Relaxed structures from a DFT study of these cases:
- solid Y(C9H15O2)3(phen) (C9H15O2 has SMILES CC(C)C(=O)C=C([O-])C(C)C); molecular crystal, hypothetical packing copied from the Dy analogue
- gaseous Y(C9H15O2)3(phen) (C9H15O2 has SMILES CC(C)C(=O)C=C([O-])C(C)C); hypothetical packing copied from the Dy analogue

They can include metastable forms, forms that only their symmetry keeps from distorting, and reference structures, such as a clean host or a free molecule. Many lattices were held, and may come from another functional.

The crystal (YC39H53N2O6), relaxed in rev-vdW-DF2 with the lattice free:
{"group": "P2_1/c", "cell": {"a": 12.593, "b": 23.952, "c": 16.006, "beta": 127.98}, "sites": [["C", "4e", 0.0324, 0.0781, 0.6386], ["C", "4e", 0.0334, 0.0623, 0.1869], ["C", "4e", 0.0383, 0.5061, 0.3527], ["C", "4e", 0.0414, 0.212, 0.3294], ["C", "4e", 0.0584, 0.7242, 0.4544], ["C", "4e", 0.0609, 0.2443, 0.6139], ["C", "4e", 0.0621, 0.6852, 0.5229], ["C", "4e", 0.0888, 0.7324, 0.2156], ["C", "4e", 0.1062, 0.5719, 0.9443], ["C", "4e", 0.1172, 0.0703, 0.1477], ["C", "4e", 0.1244, 0.0636, 0.3085], ["C", "4e", 0.1325, 0.0555, 0.6231], ["C", "4e", 0.1487, 0.2461, 0.3547], ["C", "4e", 0.1561, 0.2056, 0.0438], ["C", "4e", 0.1567, 0.6533, 0.1514], ["C", "4e", 0.1691, 0.2454, 0.1141], ["C", "4e", 0.1728, 0.7297, 0.4557], ["C", "4e", 0.1788, 0.5037, 0.4325], ["C", "4e", 0.1813, 0.652, 0.5937], ["C", "4e", 0.1993, 0.6904, 0.2456], ["C", "4e", 0.2091, 0.5942, 0.9437], ["C", "4e", 0.214, 0.1038, 0.6252], ["C", "4e", 0.2253, 0.0125, 0.7095], ["C", "4e", 0.2504, 0.0464, 0.9797], ["C", "4e", 0.2827, 0.6959, 0.5186], ["C", "4e", 0.283, 0.2193, 0.3949], ["C", "4e", 0.29, 0.6562, 0.5889], ["C", "4e", 0.291, 0.5847, 0.7248], ["C", "4e", 0.3331, 0.7195, 0.292], ["C", "4e", 0.3485, 0.1892, 0.5012], ["C", "4e", 0.3538, 0.5899, 0.0452], ["C", "4e", 0.3788, 0.2373, 0.9045], ["C", "4e", 0.402, 0.5847, 0.7237], ["C", "4e", 0.402, 0.6209, 0.6563], ["C", "4e", 0.4025, 0.0446, 0.0674], ["C", "4e", 0.4143, 0.6485, 0.0831], ["C", "4e", 0.4388, 0.5539, 0.0275], ["C", "4e", 0.439, 0.0745, 0.1665], ["C", "4e", 0.4739, 0.0724, 0.0275], ["H", "4e", 0.0428, 0.5959, 0.346], ["H", "4e", 0.0547, 0.0687, 0.0605], ["H", "4e", 0.0578, 0.1671, 0.3398], ["H", "4e", 0.065, 0.629, 0.1203], ["H", "4e", 0.0655, 0.0615, 0.3384], ["H", "4e", 0.0669, 0.2127, 0.6659], ["H", "4e", 0.0752, 0.0352, 0.5446], ["H", "4e", 0.1359, 0.5516, 0.0168], ["H", "4e", 0.1373, 0.6786, 0.0857], ["H", "4e", 0.1482, 0.1346, 0.5626], ["H", "4e", 0.1684, 0.5237, 0.2058], ["H", "4e", 0.1695, 0.7391, 0.9043], ["H", "4e", 0.1702, 0.1108, 0.1744], ["H", "4e", 0.186, 0.1018, 0.3391], ["H", "4e", 0.1924, 0.0273, 0.3406], ["H", "4e", 0.1931, 0.0368, 0.1796], ["H", "4e", 0.2124, 0.663, 0.3074], ["H", "4e", 0.2345, 0.543, 0.4622], ["H", "4e", 0.2377, 0.6234, 0.1754], ["H", "4e", 0.2393, 0.1965, 0.0414], ["H", "4e", 0.26, 0.1876, 0.3353], ["H", "4e", 0.2637, 0.2318, 0.6666], ["H", "4e", 0.2706, 0.1253, 0.7024], ["H", "4e", 0.2778, 0.0317, 0.7883], ["H", "4e", 0.2817, 0.1572, 0.4957], ["H", "4e", 0.286, 0.0881, 0.6131], ["H", "4e", 0.288, 0.5575, 0.7781], ["H", "4e", 0.3011, 0.5028, 0.2013], ["H", "4e", 0.3249, 0.7456, 0.2313], ["H", "4e", 0.3298, 0.2121, 0.8319], ["H", "4e", 0.3512, 0.5697, 0.1058], ["H", "4e", 0.3608, 0.6736, 0.1044], ["H", "4e", 0.3635, 0.7473, 0.3581], ["H", "4e", 0.3682, 0.699, 0.5172], ["H", "4e", 0.3736, 0.2193, 0.5632], ["H", "4e", 0.3968, 0.5115, 0.0011], ["H", "4e", 0.3976, 0.1172, 0.1462], ["H", "4e", 0.398, 0.0526, 0.2017], ["H", "4e", 0.4063, 0.6701, 0.0188], ["H", "4e", 0.4121, 0.2079, 0.9694], ["H", "4e", 0.4129, 0.6883, 0.3202], ["H", "4e", 0.4158, 0.5719, 0.4103], ["H", "4e", 0.4342, 0.0005, 0.0867], ["H", "4e", 0.4397, 0.116, 0.0049], ["H", "4e", 0.4427, 0.5729, 0.9667], ["H", "4e", 0.443, 0.1687, 0.5277], ["H", "4e", 0.4509, 0.0507, 0.9574], ["H", "4e", 0.4509, 0.5774, 0.2735], ["H", "4e", 0.457, 0.0504, 0.3986], ["H", "4e", 0.4678, 0.242, 0.4211], ["H", "4e", 0.4785, 0.1461, 0.3471], ["H", "4e", 0.4865, 0.5566, 0.7763], ["H", "4e", 0.4873, 0.6225, 0.6543], ["N", "4e", 0.0434, 0.1771, 0.9757], ["N", "4e", 0.1841, 0.6173, 0.6621], ["O", "4e", 0.0381, 0.5368, 0.6892], ["O", "4e", 0.0823, 0.1029, 0.7262], ["O", "4e", 0.1222, 0.7162, 0.7362], ["O", "4e", 0.1422, 0.2008, 0.846], ["O", "4e", 0.1907, 0.6188, 0.8647], ["O", "4e", 0.1974, 0.095, 0.9543], ["Y", "4e", 0.0049, 0.631, 0.6886]]}

A free molecule (39 C, 53 H, 2 N, 6 O and 1 Y atoms), relaxed in rev-vdW-DF2:
101
pbc="F F F"
H -1.991 -5.813 -3.083
H -4.069 -4.478 -3.26
H 0.369 -6.044 -2.221
H -5.344 -2.372 -2.712
H 2.274 -5.034 -0.931
H -5.363 -0.124 -1.59
H -0.636 -0.4 4.775
H -0.212 4.769 0.782
H 3.075 -0.674 -3.665
H 1.982 -2.741 0.066
H -3.282 0.657 -0.406
H -3.918 -1.183 3.689
H -4.953 0.26 3.875
H -4.254 -0.142 2.281
H -2.183 2.805 3.49
H -3.935 2.597 3.768
H -3.222 2.231 2.168
H 0.813 -3.738 3.862
H 2.526 -3.642 4.358
H 2.065 -3.326 2.662
H 2.827 0.115 4.099
H 3.228 -0.997 2.769
H 3.717 -1.394 4.446
H 3.445 3.601 1.223
H 3.226 2.197 2.295
H 3.711 3.778 2.98
H 1.177 2.126 3.917
H 0.088 3.533 3.992
H 1.761 3.677 4.594
H -0.378 4.468 -2.703
H -2.051 4.775 -3.247
H -1.459 3.097 -3.06
H -4.017 4.356 -1.649
H -3.727 3.59 -0.063
H -3.492 2.654 -1.567
H 0.257 -2.677 -4.438
H -0.628 -1.907 -5.784
H -1.199 -1.698 -4.105
H 0.377 1.646 -4.942
H -1.112 0.861 -4.36
H -0.587 0.639 -6.057
H 4.454 -2.627 -0.916
H 4.259 -1.586 0.525
H 5.852 -1.729 -0.269
H 4.692 1.698 -1.341
H 6.001 0.794 -0.53
H 4.411 0.988 0.268
H -2.63 0.681 4.762
H 1.268 -1.582 5.069
H 1.476 4.731 2.305
H -1.815 5.1 -0.751
H 1.448 -0.607 -5.233
H 4.899 -0.605 -2.321
O -1.658 0.205 1.67
O 0.744 -1.201 1.858
O 0.93 1.684 1.247
O -1.081 1.907 -0.676
O 0.095 -0.139 -2.288
O 2.212 -0.229 -0.484
C -2.057 -4.824 -2.622
C -3.203 -4.088 -2.72
C 0.284 -5.051 -1.771
C -4.466 -1.998 -2.18
C 1.333 -4.498 -1.063
C -4.478 -0.761 -1.565
C -0.564 -0.421 3.687
C -0.167 3.692 0.609
C 2.38 -0.512 -2.84
C -0.918 -4.324 -1.913
C -3.3 -2.793 -2.118
C 1.18 -3.214 -0.505
C -3.32 -0.316 -0.9
C -0.976 -3.038 -1.314
C -2.184 -2.258 -1.42
C -1.618 0.148 2.945
C 0.541 -1.079 3.113
C 0.754 2.941 1.366
C -1.015 3.148 -0.373
C 1.01 -0.372 -3.145
C 2.91 -0.398 -1.54
N 0.065 -2.503 -0.63
N -2.206 -1.036 -0.837
C -4.063 -0.14 3.366
C -3.055 2.177 3.255
C 1.758 -3.192 3.711
C 2.923 -0.948 3.826
C 3.088 3.286 2.216
C 1.129 3.221 3.815
C -1.418 4.112 -2.636
C -3.374 3.646 -1.106
C -0.302 -1.776 -4.74
C -0.238 0.735 -5.017
C 4.766 -1.679 -0.448
C 4.913 0.831 -0.698
C -2.829 0.719 3.677
C 1.597 -1.699 4.022
C 1.61 3.641 2.417
C -1.907 4.087 -1.18
C 0.553 -0.508 -4.595
C 4.42 -0.475 -1.335
Y -0.023 -0.011 0.044
